Simulation summary

[HSE06 + transition-state theory with a kT/h prefactor] a C dangling bond (backed by three C, a C on a Si site of the top layer) near the interface of SiO2 on the polar faces of 4H-SiC (model 4), 0.9 Å into the 4H-SiC from interface 1, the Si face, (0001), of 4H-SiC against SiO2, total charge 0, reaction: C-H + H′2 → C-H′ + HH′ (remark: one path at one site in one model; this method missed its lab check): common logarithm of the forward rate coefficient in s⁻¹, with zero-point correction, at 125 °C = -39.9, common logarithm of the forward rate coefficient in s⁻¹, with zero-point correction, at 400 °C = -18.1, common logarithm of the zero-point-corrected back-reaction rate in s⁻¹ at 125 °C = -39.9, common logarithm of the zero-point-corrected back-reaction rate in s⁻¹ at 400 °C = -18.1
[HISS + transition-state theory with a kT/h prefactor] Si dangling bond back-bonded to two O atoms and one Si atom near the SiO2/Si0.75Ge0.25(110) interface (Si0.75Ge0.25 strained to Si), 1.4 Å into the amorphous SiO2 from interface 1, total charge 0, reaction: Si-H → bare Si + H on a nearby anion (remark: one path at one site in one model; the same calculation in HSE06 missed its lab check): common logarithm of the forward rate coefficient in s⁻¹, with zero-point correction, at 125 °C = -33.4, common logarithm of the forward rate coefficient in s⁻¹, with zero-point correction, at 400 °C = -14.3, common logarithm of the zero-point-corrected back-reaction rate in s⁻¹ at 125 °C = 2.2, common logarithm of the zero-point-corrected back-reaction rate in s⁻¹ at 400 °C = 6.8
[RPBE + transition-state theory with a kT/h prefactor] non-bridging O with a dangling bond, bonded to one Si, near the SiO2/Si(001) interface of model 2, 3.4 Å into the amorphous SiO2 from interface 2, total charge 0, reaction: O-H → bare O + H in a nearby bond (remark: one path at one site in one model; an end point may not be fully relaxed; not checked against measurements): common logarithm of the forward rate coefficient in s⁻¹, with zero-point correction, at 125 °C = -30.3, common logarithm of the forward rate coefficient in s⁻¹, with zero-point correction, at 400 °C = -12.4, common logarithm of the zero-point-corrected back-reaction rate in s⁻¹ at 125 °C = 7.3, common logarithm of the zero-point-corrected back-reaction rate in s⁻¹ at 400 °C = 9.8